DFT results

Formula & Space group & Case & Method & Remark & Result \\
\hline
InSiS3 & No. 162 & Al_Si, 1 in every 6 substituted & rev-vdW-DF2 & doubtful: the cell isn't fully relaxed & substitutional energy 0.3 eV \\
BaO3 & No. 41 & (010) surface, t_film = 3.6 Å & TASK & doubtful & theoretical energy gap 3.8 eV \\
GaAl4P2As3 & No. 160 & - & HSE & - & theoretical largest energy gap near the Fermi level 1.886 eV; theoretical energy gap between occupied and unoccupied states 1.886 eV \\
K4Ru2OCl10 & No. 139 & Se_Cl (1-fold site), 1 in every 20 substituted & BEEF-vdW & - & theoretical energy gap between occupied and unoccupied states 0.081 eV \\
TiFe2Ir & No. 216 & V_Ti^{0}, 32-atom supercell & GGA-PBEsol & - & average outward displacement of the defect's nearest neighbors -0.067 angstrom; maximum host-atom displacement 0.084 angstrom \\
HfTa4Nb5 & No. 123 & (101) surface, t_film = 12.9 Å & rev-vdW-DF2 & - & workfunction 4.0 eV \\
Sb16TeSe5 & P2/m & - & HSE & - & theoretical energy gap 0.0 eV \\
Y2Pt4InGa3 & No. 115 & V_Pt^{0} (site 3 of 3), vs. pure elements, 30 atoms/cell & MACE-MPA-0 (machine-learned potential) & - & formation energy 1.9 eV \\